Calculated properties

* monoclinic Bi2Ca9Te6 [P2_1/c], (12-1) slab: r2SCAN+rVV10 (remark: perhaps lowered by a distortion) surface energy per unit area 0.7 J/m2
* tetragonal Ni2WTa3N [P4mm], (111) slab, spin polarization neglected: r2SCAN surface energy per unit area 2.7 J/m2
* rhombohedral AlSiS3 [R-3], (0001) slab: r2SCAN+rVV10 surface energy per unit area 0.1 J/m2
* orthorhombic PdMgCa [Pnma], (112) slab: r2SCAN surface energy per unit area 0.8 J/m2
* rhombohedral Sc15K7S18 [R-3], (0001) slab: r2SCAN+rVV10 surface energy per unit area 0.1 J/m2
* Tm2Ni3Si5 [Ibam], (010) surface, no spin: r2SCAN surface energy per unit area 1.6 J/m2
* triclinic AlCsAs2Se5 [P1], (-111) slab: r2SCAN surface energy per unit area 0.3 J/m2
* Mg2CuZn3 [P63/mmc], (10-13) surface: r2SCAN surface energy per unit area 1.2 J/m2
* tetragonal ZnMgLi2P2 [I-42d], (110) slab: r2SCAN surface energy per unit area 0.7 J/m2
* monoclinic MoO3 [P2_1/c], (001) slab: r2SCAN+U+rVV10 surface energy per unit area 0.4 J/m2
* cubic TaZr3C4 [Pm-3m], (100) slab: r2SCAN surface energy per unit area 1.6 J/m2
* orthorhombic CaRb2SiO4 [Pca2_1], (012) slab: r2SCAN surface energy per unit area 0.5 J/m2
* VMnP [Pnma], (101) surface: r2SCAN surface energy per unit area 2.1 J/m2
* kagome SnFe, (10-10) slab: r2SCAN surface energy per unit area 1.0 J/m2
* monoclinic K2SbOF5 [Cm], (010) slab: r2SCAN+rVV10 surface energy per unit area 0.4 J/m2
* pyrite-type PtN2, (201) slab: r2SCAN (remark: perhaps lowered by a distortion) surface energy per unit area 2.0 J/m2
* CaSn(PO4)2 [C2/m], (101) surface: r2SCAN surface energy per unit area 0.8 J/m2
* monoclinic BiBaO3 [C2/m], (11-1) slab: r2SCAN (remark: perhaps lowered by a distortion) surface energy per unit area 0.5 J/m2
* WNiPt [C2/c], (100) surface, no spin: r2SCAN surface energy per unit area 2.4 J/m2
* cubic V2Zn3O8 [P4_332], (100) slab: r2SCAN (remark: may be polar) surface energy per unit area 1.0 J/m2
* triclinic Pt5HgBa12O18 [P-1], (1-10) slab: r2SCAN surface energy per unit area 0.7 J/m2
* monoclinic Mn5O4 [Cm], (40-3) slab: r2SCAN surface energy per unit area 0.8 J/m2
* tetragonal TaSnGaBa2ON2 [P4/nmm], (001) slab: r2SCAN surface energy per unit area 0.3 J/m2
* monoclinic LiAs3O8 [P2_1/c], (11-1) slab: r2SCAN surface energy per unit area 0.9 J/m2